First-principles data

ScAu3 (Pmmn) | r2SCAN | r.m.s. velocity on the Fermi surface 6.53 10⁵ m/s | a-axis plasma energy ħω_p 5.22 eV | b-axis plasma frequency 5.12 eV | c-axis plasma frequency 3.96 eV
Y4Pd3Ga (Pmm2) | r2SCAN | r.m.s. velocity on the Fermi surface 3.75 10⁵ m/s | a-axis plasma energy ħω_p 4.04 eV | b-axis plasma frequency 3.28 eV | c-axis plasma frequency 2.02 eV
Zr2BS (P63/mmc) | r2SCAN | r.m.s. velocity on the Fermi surface 5.19 10⁵ m/s | a-axis plasma energy ħω_p 4.86 eV | b-axis plasma frequency 4.86 eV | c-axis plasma frequency 1.67 eV
ZrN (P63/mmc) | r2SCAN | r.m.s. velocity on the Fermi surface 5.08 10⁵ m/s
Pt3Si2 (Cmcm) | r2SCAN | r.m.s. velocity on the Fermi surface 7.83 10⁵ m/s | a-axis plasma energy ħω_p 7.19 eV | b-axis plasma frequency 4.77 eV | c-axis plasma frequency 4.34 eV
ZrP2 (Pnma) | r2SCAN | r.m.s. velocity on the Fermi surface 5.21 10⁵ m/s
Ba2PtZn (Amm2) | r2SCAN | r.m.s. velocity on the Fermi surface 4.24 10⁵ m/s | a-axis plasma energy ħω_p 3.48 eV | b-axis plasma frequency 3.10 eV | c-axis plasma frequency 2.49 eV
Pd3Au2H (Imm2) | r2SCAN | r.m.s. velocity on the Fermi surface 7.81 10⁵ m/s | a-axis plasma energy ħω_p 6.24 eV | b-axis plasma frequency 5.16 eV | c-axis plasma frequency 5.49 eV